formula  space group  system  method  remark  result
CsSb2Se4  P-1  ε_biax = +3% in the (001) plane, all other strains zero  PBE+D3(BJ)  -  hole effective mass m_h* harmonically averaged over directions 0.829 m_0; strain energy 10.09 meV per atom; average in-plane normal stress (+ tensile, − compressive) 1.581 GPa
Sr3ZrTi2O9  P-3m1  uniaxial strain ∥ [0001]: +3%, transverse dimensions constant  DFT (LDA)  doubtful  hole effective mass m_h* harmonically averaged over directions 1.185 m_0
AgPO3  R3m  -  DFT (r2SCAN)  -  hole effective mass m_h* harmonically averaged over directions 2.989 m_0
ordered W0.25Mo0.75Te2  Imm2  -  rVV10  -  hole effective mass m_h* harmonically averaged over directions 1.437 m_0; G_H 27.11 GPa; E_VRH 66.41 GPa; Poisson's ratio from the Hill-averaged bulk and shear moduli 0.225
Hf3SnO8  Amm2  -  DFT (LDA)  -  hole effective mass m_h* harmonically averaged over directions 1.415 m_0
Ge2ZrTiO6  Amm2  -  DFT-PBE  doubtful  hole effective mass m_h* harmonically averaged over directions 0.684 m_0
tetragonal LiInO2  -  (001)-plane biaxial strain: -1.2%  RPBE  -  hole effective mass m_h* harmonically averaged over directions 1.394 m_0; strain energy 2.579 meV per atom; average in-plane normal stress (+ tensile, − compressive) -2.054 GPa
TaNbO5  P21/m  (001)-plane biaxial strain: -3%  DFT-PBE  doubtful  hole effective mass m_h* harmonically averaged over directions 2.062 m_0